Computed values

rev-vdW-DF2 on r²SCAN+rVV10 geometries predicts that the reaction Ge-S + HBr → Ge-Br + H-S of one molecule with one Ge-S bond in a-GeS2 (at one 2.35 Å bond picked for a low transition state, with the attacked Ge bonded to 2 S, and the leaving S to 2 Ge at an angle of 83° to the bond) (remark: not checked against measurements; a learned potential made the glass) has an E(pre-reaction complex) − E(empty glass) − E(free molecule) of -0.19 eV.
DFT-r2SCAN gives BeTe [F-43m, cubic] (in tension along [111], other stresses relaxed) a lateral strain normal to both the tensile axis and [1-10] at 15% elongation of -1.3 %.
G0W0@r²SCAN + r²SCAN relaxation energies gives a W_i center in ordered AlSb0.125As0.875 [F-43m, cubic] (an ordered alloy) (remark: a lower state may be missing; spin-orbit coupling matters here, and is left out; less sure for a partly filled d or f shell; not converged with the cell's size; not checked against measurements) a (1+/0) CTL above the VBM of 1.15 eV.
transition-state theory on rev-vdW-DF2//r²SCAN+rVV10 predicts that the reaction PH2C(CH3)3(g) → PHC(CH3)3* + H* (dissociative adsorption) at the two atoms of one dimer (bare As and bare As) on clean InAs(001)-β2(2×4) (the dimer is a top one, 2.96 nm² cell) (remark: r2SCAN+rVV10 missed its lab check on barriers; the adsorbed state is at another site) has a log10 of the rate constant in s⁻¹ from the adsorbed state at 400 °C of 1.4, a log10 of the rate constant in s⁻¹ from the adsorbed state at 550 °C of 3.6 and a log10 of the rate constant in s⁻¹ from the adsorbed state at 700 °C of 5.1.
HSE06 (partly with r²SCAN force constants) + T-matrix gives a Ti_In center in GaInZnO4 [R3m, rhombohedral] (ordered model, charge +1) (remark: not checked against measurements; the defect's scattering is probably a little low; a charged defect's resonance can depend on the cell's size; the real, disordered material conducts heat much less well) a lowest frequency of resonant phonon scattering, identified from phase shifts, sharp or broad of 2.6 THz.
r²SCAN with HSE06 band edges predicts that a Fe_i center in anosovite-type Ta3N5 (with the pure elements as reservoirs) (remark: a lower state may be missing; not checked against measurements) has a formation energy with the Fermi level at midgap of 0.07 eV and a q minimizing the formation energy E_f(q) at EF = Eg/2 above the VBM of 2 e.
DFT-r2SCAN gives an O atom (bonded to 4 Zn; 3.56 Å from the defect) at an O vacancy (charge 0; the missing O was bonded to 1 In and 3 Zn; nearest metals Zn at 1.5 Å, Zn at 2.0 Å, Zn at 2.4 Å, In at 2.5 Å and Zn at 3.1 Å) in amorphous In-Zn oxide (In:Zn = 1:5) (remark: not checked against measurements; a learned potential made the glass; with the core hole its sign may differ) an initial-state O 1s core-level shift (CLS) from the mean O binding energy in the defect-free film of 0.10 eV and a ΔEB(O 1s, initial state) with respect to the same site in the defect-free cell of 0.07 eV.
r²SCAN on r²SCAN+rVV10 geometries gives a surface Si atom (bonded to 3 Ti, and to O of the adsorbate; 0.1 Å above the adsorbate-free surface's top heavy atom) beside reacted SO2 (split into 2 × O (on Si and Ti) and S (on Si and Ti)) on bare C54-TiSi2(001) (coverage 0.64 per nm²) (remark: the thin slab distorts; the surface is metastable, as it has a lower form; other products may be lower) a ground-state partial charge on Si from Bader analysis of 0.52 e and a Si Bader charge (core-hole state, incl. hole charge) of 0.08 e.